[HSE06] rhombohedral lithium niobate in R3c, rhombohedral, manganese substituting for lithium (Mn_{Li}) (remark: this charge state isn't settled): distance between Mn and its nearest neighbor O in the +6 charge state = 1.85 Å, off-center displacement of Mn (charge state +6) = 0.37 Å, distance between Mn and its nearest neighbor O in the +5 charge state = 1.85 Å, off-center displacement of Mn (charge state +5) = 0.33 Å, distance between Mn and its nearest neighbor O in the +4 charge state = 1.85 Å, off-center displacement of Mn (charge state +4) = 0.30 Å
[HSE06] alpha-quartz germanium dioxide, manganese substituting for germanium (Mn_{Ge}): distance between Mn and its nearest neighbor O in the +1 charge state = 1.67 Å, off-center displacement of Mn (charge state +1) = 0.04 Å, distance between Mn and its nearest neighbor O in the 0 charge state = 1.75 Å, off-center displacement of Mn (charge state 0) = 0.08 Å, distance between Mn and its nearest neighbor O in the -1 charge state = 1.82 Å, off-center displacement of Mn (charge state -1) = 0.19 Å